Compound  Symmetry  Case  Theory  Specific surface energy [J/m2]
V20RuSi4C7  Cmm2  (112) surface  r²SCAN  2.64